{"compound": "LaTi2Rh2", "space_group": "I4/mmm", "system": "(100) surface, 6.4 Å film", "method": "PBEsol", "electron work function [eV]": 3.7}
{"compound": "FeRh2Ge", "system": "(100)-oriented slab, about 8 Å thick (on the ordered crystal's own axes), with Ru for the outermost Fe", "method": "r2SCAN", "remark": "doubtful", "electron work function [eV]": 4.6}
{"compound": "NiCu4Al2(11-20) slab", "space_group": "R3m, no. 160", "system": "5.3 Å film", "method": "HSE06", "electron work function [eV]": 4.0}
{"compound": "BaGa3Al(100) slab", "space_group": "I4mm, no. 107", "system": "13.6 Å film", "method": "WC", "electron work function [eV]": 3.5}
{"compound": "TaMo2N3(10-10) slab", "space_group": "P-31m, no. 162", "system": "12.9 Å film", "method": "GAM", "electron work function [eV]": 3.7}
{"compound": "Na2Cu2ZrS4(001) slab", "space_group": "C2/m, no. 12", "system": "6.5 Å film", "method": "PBEsol", "electron work function [eV]": 2.6}
{"compound": "LaRu2B2(010) slab", "space_group": "Fddd, no. 70", "system": "4.5 Å film", "method": "PBEsol", "electron work function [eV]": 3.6}
{"compound": "Nb2W3Mo4", "space_group": "P-3m1", "system": "(0001) surface, 16.6 Å film", "method": "HISS+SOC", "electron work function [eV]": 4.2}
{"compound": "TiPtSi2(100) slab", "space_group": "Pmn2_1, no. 31", "system": "8.0 Å film", "method": "HSE06", "electron work function [eV]": 4.4}
{"compound": "CdSn4Se5", "system": "(001) film, about 15 Å thick ({100} on the underlying cubic axes), with S for the outermost Se", "method": "PBEsol", "electron work function [eV]": 4.2}
{"compound": "ZrNbN(101) slab", "space_group": "P4/nmm, no. 129", "system": "9.1 Å film", "method": "r2SCAN+rVV10", "electron work function [eV]": 4.0}
{"compound": "Co2ZnSi(110) slab", "space_group": "Fm-3m, no. 225", "system": "5.9 Å film", "method": "vdW-DF-cx", "electron work function [eV]": 4.8}
{"compound": "Sr5AgZn4(101) slab", "space_group": "P4/mmm, no. 123", "system": "7.5 Å film", "method": "HISS", "electron work function [eV]": 3.0}
{"compound": "Fe2IrRh6(100) slab", "space_group": "C2/m, no. 12", "system": "12.4 Å film", "method": "r2SCAN", "remark": "doubtful", "electron work function [eV]": 4.9}
{"compound": "ZrTi2Nb6(110) slab", "space_group": "C2/m, no. 12", "system": "8.3 Å film", "method": "WC", "electron work function [eV]": 3.4}
{"compound": "ordered ZrS1.75Se0.25", "system": "I_S center (site 3 of 3) in a sheet, 1 in 21", "method": "PBEsol", "remark": "doubtful", "electron work function [eV]": 5.1}